formula & case & functional & remark & result \\
\hline
α-SiO$_2$ (quartz) (10-10) with 7.6 vicinal Si–OH per nm² & etch step (*O)SiF3 + HF(g) + NH3(g) → *OH + NH3(g) + SiF4(g) (HF breaking the last Si-O back bond, with NH3 as the proton's relay; once the site has reacted with 2 HF), 1.31 nm² cell & HSE06-D3(BJ)//r²SCAN+rVV10 & - & theoretical thin-slab bandgap (before the etch step, surface states included) 7.29 eV; E$_{HOMO}$ (slab, before reaction, vs. vacuum) -9.28 eV; E$_{LUMO}$ (slab, before reaction, vs. vacuum) -2.00 eV; theoretical E$_g$ (thin slab with surface states, after the step, any gaseous product desorbed) 7.45 eV; E$_{HOMO}$ of the reacted slab (E$_{vac}$ = 0, any gas product removed) -9.05 eV; slab LUMO energy vs. vacuum after reaction, with any gas-phase product removed -1.60 eV \\
Si(110), with one F on each top Si atom & etch step (*Si)(*SiF)2SiF + F2(g) → (*Si)(*SiF)SiF2 + *SiF2 (F2 breaking the Si-Si chain bond), 1.25 nm² cell & r²SCAN+rVV10 & its k-points omit Γ, so the gap may be too wide; the molecule's second half may instead land elsewhere or escape & theoretical electronic band gap of the product-adsorbed thin slab, with surface states included 2.02 eV \\